Computed values

At the rev-vdW-DF2 level, interstitial H beneath the Si-terminated C49-TiSi2(021) surface (axes a < c < b, the most weakly bound atom of an adsorbed layer of 9.8 H atoms/nm² (8 per cell), with the others left on the surface, most stable site 2.37 to 4.73 Å deep) (remark: the real surface would probably be partly covered by its own adatoms; metastable, as a structure with another adatom moved lies lower) shows a maximum displacement d_max of any host atom in response to all H in the supercell of 0.50 Å and a substrate distortion energy E_dist per cell from all hydrogen atoms combined of 1.13 eV.
According to rev-vdW-DF2, atomic N on the Cu(110) surface (1.8 N atoms/nm², most stable site) has a maximum host-atom displacement of 0.33 Å and an E_strain(host) of 0.46 eV.
According to rev-vdW-DF2, the transition state for diffusion of O into the Al-terminated θ-CuAl2(001) surface (5.5×10¹⁴ O atoms/cm² adlayer (4 per cell), weakest-bound atom, others on the surface, between most stable sites at ≤ 2.15 Å and 2.15–5 Å depth) has a maximum displacement d_max of any host atom in response to all O in the supercell of 0.77 Å and a substrate distortion energy E_dist per cell from all oxygen atoms combined of 1.42 eV.
At the rev-vdW-DF2 level, the first-order saddle point for B diffusion into the stepped Ir(211) surface (between the most favorable on-surface site and the most favorable site in the first 2.15 Å below the surface, 1.4 B atoms/nm²) (remark: the saddle leads to a state with a displaced host atom) shows a maximum host-atom displacement of 1.55 Å and an E_strain(host) of 2.06 eV.
According to rev-vdW-DF2, the first-order saddle point for H diffusion into the stepped Ru(10-15) surface (9.9×10¹⁴ H atoms/cm² adlayer (10 per cell), weakest-bound atom, others on the surface, between most stable sites at ≤ 2.15 Å and 2.15–4.3 Å depth) has a maximum displacement d_max of any host atom in response to all H in the supercell of 0.14 Å and a substrate distortion energy E_dist per cell from all hydrogen atoms combined of 0.58 eV.